Computed values

We ran rev-vdW-DF2 on the band of the Hf-N stretch of N bonded to two C and Hf (3 modes per cell) at the reacting site after the step O-H* + Hf(NEtMe)4 → O-Hf(NEtMe)3* + HNEtMe on Si(100)-(2×1), with one OH and one H on each dimer, and every OH on the same side of the row (1.2 nm² cell) (remark: the product may have lower forms) and found that its intensity-weighted harmonic frequency ΣI_iω_i/ΣI_i is 541 cm^-1.
We ran harmonic transition-state theory on RPBE//rev-vdW-DF2 on the reaction Ru(acac)2(CO)2* → Ru(CH3C(O)CC(CH3)O)(acac)(CO)2* + H* on Al-terminated RuAl(100) precovered with 11.2 H per nm² (1.61 nm² cell, acac: acetylacetonate) (remark: the barrier may be far too high, as the path may not begin at the reactant's lowest pose; any barrier to entering the layer is left out; may be too fast, as any rise to the separated fragments isn't counted) and found that its log10 of the reactive sticking probability at 300 °C, assuming no blocking by the layer is -4.2.